tetragonal Be<sub>2</sub>SeS in P-4m2 | DD-RSH-CAM | calculated band gap by DD-RSH-CAM 3.95 eV